DFT results

- Ti4CuNiAl6 (P-3m1): SevenNet-0 (machine-learned potential) cell volume per atom 15.1 A^3/atom
- KCdSbCl$_{6}$ (P312): r2SCAN meta-GGA cell volume per atom 31.0 A^3/atom
- TaNiGa (P-62m): r²SCAN+rVV10 cell volume per atom 13.9 A^3/atom
- CaPdMnGe2 (I-4m2): r2SCAN meta-GGA cell volume per atom 18.7 A^3/atom